Simulation summary

r²SCAN+rVV10 run on perovskite SrZrO3 supercell of 8 formula units with 2 O replaced by N and another 1 O removed, relaxed to zero stress, lowest-energy configuration sampled, SG P1 (remark: not checked against measurements) finished: average bond length at the Sr sites = 2.690 Å, minimum bond length around Sr = 2.487 Å, ECN of Sr = 7.6, maximum Sr displacement from the ideal position = 0.21 Å, average bond length at the Zr sites = 2.090 Å, minimum bond length around Zr = 1.932 Å